Simulation summary

When InAlS3 (Cmc21) is calculated with SevenNet-l3i5+D3(BJ) (machine-learned potential), the formation energy from the elements is -0.92 eV atom⁻¹. When Hg1 S4 Sb2 (C2/m, #12) is calculated with PET-OMat-S+D3(BJ) (machine-learned potential), the formation energy from the elements is -0.34 eV atom⁻¹. We ran optB86b-vdW on Bi1 O1 P1 Pb4 (I4mm, #107) (remark: doubtful: it includes the strain energy of another functional's geometry) and found that its formation energy from the elements is -0.20 eV atom⁻¹. When Cd1 Mg1 Te3 Zn1 (Cc, #9) is calculated with PET-OMat-S (machine-learned potential), the formation energy from the elements is -0.60 eV atom⁻¹. We ran DFT (r2SCAN) on K1 S2 Sc1 (R-3m, #166) and found that its formation energy from the elements is -2.06 eV atom⁻¹. We ran DFT (LDA) on Si6 Ti2 W1 (C222, #21) (remark: doubtful: it includes the strain energy of another functional's geometry) and found that its formation energy from the elements is -0.61 eV atom⁻¹. Experiment gives TaC (Fm-3m) a formation enthalpy of -0.74948 eV/atom (298 K). When cubic TaC is calculated with MS2, the formation energy from the elements is -0.58 eV atom⁻¹. We ran hybrid DFT (HSE06) on C3 Ge1 Si3 Sn1 (Cm, #8) and found that its formation energy from the elements is 0.31 eV atom⁻¹. We ran RPA@r2SCAN on Ir1 Mo2 Rh1 (Pmm2, #25) (remark: doubtful: it includes the strain energy of another functional's geometry) and found that its formation energy from the elements is -0.28 eV atom⁻¹. When As1 Cs4 Na2 P1 (P-6m2, #187) is calculated with PBEsol+D3(BJ) (remark: doubtful: it includes the strain energy of another functional's geometry), the formation energy from the elements is -0.45 eV atom⁻¹. We ran r2SCAN+D4 on Ba1 Mg3 O4 (Pm-3m, #221) and found that its formation energy from the elements is -2.30 eV atom⁻¹. We ran HSE06+D3(BJ) on Zr2PbGeS6Se2 (Cm) and found that its formation energy from the elements is -1.05 eV atom⁻¹. When Hf1 Mn2 Nb1 (P4/mmm, #123) is calculated with BEEF-vdW, the formation energy from the elements is -0.18 eV atom⁻¹. When Sc2WMo (P4mm) is calculated with hybrid DFT (HSE06) (remark: doubtful: it includes the strain energy of another functional's geometry), the formation energy from the elements is 0.06 eV atom⁻¹. We ran r2SCAN+rVV10 on As2 Cl1 F1 O6 Ti1 (P3, #143) (remark: doubtful: it includes the strain energy of another functional's geometry) and found that its formation energy from the elements is -1.93 eV atom⁻¹. We ran PBEsol+SOC on La1 Pt2 Zn2 (P4/mmm, #123) (remark: doubtful: it includes the strain energy of another functional's geometry) and found that its formation energy from the elements is -0.74 eV atom⁻¹.